DFT results

Formula, Theory, Result
"CH3CH2CH adsorbed on the silicon-terminated (021) face of the C49 polymorph of TiSi2 (a axis shortest, b axis longest)", rev-vdW-DF2, smallest bond length between C of the adsorbate and Si of the surface 1.85 Å; smallest bond length between C of the adsorbate and Ti of the surface 2.23 Å; d_max(C-H) within the adsorbate 1.11 Å; length of the longest C-C bond within the adsorbed species 1.53 Å
HCN adsorbed on Si-terminated TaSi2(10-12), rev-vdW-DF2, smallest bond length between C of the adsorbate and Si of the surface 1.87 Å; smallest bond length between C of the adsorbate and Ta of the surface 2.35 Å; smallest bond length between N of the adsorbate and Si of the surface 1.82 Å; smallest bond length between N of the adsorbate and Ta of the surface 2.28 Å; C–H bond distance in the adsorbate 1.10 Å; C–N bond distance in the adsorbate 1.41 Å